Simulation summary

At the r²SCAN level, K3NaAg2H6 (space group P-3m1) shows a mean Bader atomic volume of potassium of 23.5 Å³, a mean Bader atomic volume of sodium of 10.4 Å³, a mean Bader atomic volume of silver of 33.5 Å³ and a mean Bader atomic volume of hydrogen of 13.7 Å³.

At the r²SCAN level, LaY2Mg3 (space group P4/mmm) shows a shear modulus G of 18.4 GPa, an elastic modulus of 47.5 GPa, a Poisson's ratio (μ) of 0.29, a density ρ of 3.72 g/cm^3, a B of 38.0 GPa and a universal elastic anisotropy index of 4.9.

According to r²SCAN, Pd2TiSi (space group Cmcm) has a magnitude of the Ti quadrupole coupling constant of 14.3 MHz, a highest pure quadrupole resonance frequency of titanium of 3.07 MHz, a principal component of the electric field gradient at the silicon site of -0.19 ×10²¹ V/m² and an asymmetry parameter η of the Si EFG tensor of 0.43.

According to r²SCAN, YPd2Zn10 (space group Fmmm) has a mean Bader atomic volume of yttrium of 16.0 Å³, a mean Bader atomic volume of palladium of 17.9 Å³ and a mean Bader atomic volume of zinc of 15.0 Å³.

According to r²SCAN, LaPd6Sb3 (space group P1) has a principal component of the electric field gradient at the lanthanum site of 5.54 ×10²¹ V/m², an asymmetry parameter η of the La EFG tensor of 0.85, a magnitude of the La quadrupole coupling constant of 27.6 MHz and a highest pure quadrupole resonance frequency of lanthanum of 5.45 MHz.

According to r²SCAN, GaO (space group Immm) has an elastic modulus c11 of 147 GPa, an elastic modulus c12 of 123 GPa, an elastic modulus c13 of 41.4 GPa, an elastic modulus c22 of 196 GPa, an elastic modulus c23 of 81.8 GPa and an elastic modulus c33 of 218 GPa.

At the r2SCAN+rVV10 level, C16H26NiO2S4 (space group P-1) shows a m_e* of 13.00 m₀.

At the r²SCAN level, Ni3PtO (space group Pm-3m) shows a formation energy of -0.3 eV atom⁻¹.

According to r²SCAN, Ca2Pt5Si3 (space group Ibam) has a formation energy of -1.0 eV atom⁻¹.

According to r²SCAN, the 119Sn Mössbauer spectrum of MnSnO3 (space group C2/c) has an isomer shift at Sn nuclei (CaSnO3 or SnO2 standard) of 0.27 mm/s, a quadrupole splitting ΔE_Q of Sn of -0.76 mm/s, a principal component of the electric field gradient at the tin site of 8.47 ×10²¹ V/m² and an asymmetry parameter η of the Sn EFG tensor of 0.73.

According to r²SCAN, La2Pt4InSb3 (space group P-4m2) has a 400–700 nm absorption cross section per volume of a sphere in water in the small-particle limit of 18 μm²/μm³ and a 700–1350 nm absorption cross section per volume of a sphere in water in the small-particle limit of 7.8 μm²/μm³.

According to r²SCAN, Ta3VMn4 (space group P4/mmm) has a fractional change in magnetic moment per fractional change in volume of 3.36 and a B of 161 GPa.